DFT results

## SrCaCu4O4 [I-4m2], +6.75% shear strain between [100] and [001]
hybrid DFT (HSE06) results
remark: doubtful: the cells may differ in a second way, such as a distortion that only some of them made, so their differences needn't come from the stated change
electron band mass: 0.36 m_0

## tetragonal Al4 In1 P1 Sb4 [I-4], 1 GPa
TASK results
electron band mass: 0.30 m_0

## MgSnF6 [P312]
DFT (PBEsol) results
electron band mass: 0.61 m_0

## orthorhombic As2 Bi1 Li12 P1 [Imm2], ε_[010] = -3.6%, uniaxial
r2SCAN+D4 results
electron band mass: 0.29 m_0

## Na2Zn2AsP [P-4m2]
PBEsol+D3 results
remark: doubtful: the gap is so narrow that the bands may be inverted
electron band mass: 0.02 m_0

## cubic potassium tantalate (KTaO3) [Pm-3m], +1% biaxial strain parallel to (110), zero out-of-plane strain
hybrid DFT (HSE06) results
electron band mass: 0.41 m_0
measured: unstrained KTaO3 (perovskite, Pm-3m): electron mass = 0.8 m_e (density-of-states, Seebeck coefficient)

## rhombohedral ordered PbS0.2Te0.8 [R-3m], +1.5% isotropic strain within the (11-20) plane
DFT (r2SCAN) results
electron band mass: 0.16 m_0

## monoclinic S2 Se1 Y2 [C2]
DFT (r2SCAN) results
electron band mass: 0.48 m_0

## hexagonal In1 Mg3 N3 [P63/mmc]
DFT (r2SCAN) results
remark: doubtful: the gap is so narrow that the bands may be inverted
electron band mass: 0.78 m_0

## SiCl4 [I-43m]
rev-vdW-DF2 results
electron band mass: 0.69 m_0

## cubic methane (CH4) [I-43m], 1.5 GPa
rVV10 results
electron band mass: 0.64 m_0

## triclinic C15H15N3O2 [P-1], 2 GPa
rVV10 results
electron band mass: 2.51 m_0

## wurtzite-stannite MgCu2SiS4, +0.75% isotropic strain within the (100) plane
DFT (r2SCAN) results
electron band mass: 0.26 m_0

## monoclinic Ca1 O8 Sr3 Zn4 [Pm]
DFT (PBEsol) results
electron band mass: 0.31 m_0

## half-Heusler ZrPdPb [F-43m]
DFT (r2SCAN) results
electron band mass: 0.53 m_0

## orthorhombic Cu2 Ge1 S2 Te1 [Imm2]
DFT (r2SCAN) results
electron band mass: 0.26 m_0

## hexachlorobenzene (C6Cl6), +0.5% isotropic strain within the (100) plane
HSE06+D3 results
remark: doubtful
electron band mass: 3.64 m_0

## orthorhombic Al1 Ga6 P1 Sb6 [Imm2], -2% isotropic strain within the (001) plane
DFT (PBEsol) results
remark: doubtful: the gap is so narrow that the bands may be inverted
electron band mass: 0.03 m_0

## trigonal C1 Cl2 Lu2 [P-3m1], in the Sc2CCl2 lattice
r2SCAN+D3(BJ) results
electron band mass: 0.34 m_0

## MgO [Pm-3m], at 12 GPa
DFT (r2SCAN) results
electron band mass: 0.33 m_0

## tetragonal Cu2 Mo1 Te4 [I-42m]
LMBJ results
electron band mass: 0.68 m_0

## CsCl-type SrTe [Pm-3m], at 1 GPa
hybrid DFT (HSE06) results
electron band mass: 0.35 m_0

## ilmenite-type MgGeO3 [R-3], +1% uniaxial strain along [0001], other dimensions held
r2SCAN+rVV10 results
electron band mass: 0.35 m_0

## triclinic Cs1 Ge1 S5 Ta1 [P-1]
DFT (r2SCAN) results
remark: doubtful
electron band mass: 0.53 m_0

## orthorhombic mercuric chloride (HgCl2) [Cmc21], in the HgBr2 lattice
r2SCAN+rVV10 results
electron band mass: 0.64 m_0

## monoclinic Mg6 Se1 Te5 [C2/m]
GLLB-SC results
remark: doubtful
electron band mass: 0.27 m_0

## vacancy-ordered double perovskite rubidium hexachloroplatinate, +1% biaxial strain parallel to (001), zero out-of-plane strain
MS-PBEl results
remark: doubtful: the result may have an error that comes from the set-up or the analysis
electron band mass: 0.81 m_0

## rhombohedral Pt1 S7 Sn3 Te1 [R3m], +3% strain along [0001], no Poisson relaxation
DFT (PBEsol) results
remark: doubtful: two programs disagree under PBEsol
electron band mass: 1.37 m_0

## rhombohedral lithium hexafluorostannate (Li2SnF6) [R3]
HSEsol results
electron band mass: 0.79 m_0

## rhombohedral Cl6 In2 Mn1 Pb1 [R-3]
DFT (PBEsol) results
electron band mass: 0.91 m_0

## ScFeO3 [P4mm]
r2SCAN+rVV10 results
electron band mass: 4.01 m_0

## Al2Se3 [Imm2]
AM05 results
electron band mass: 0.20 m_0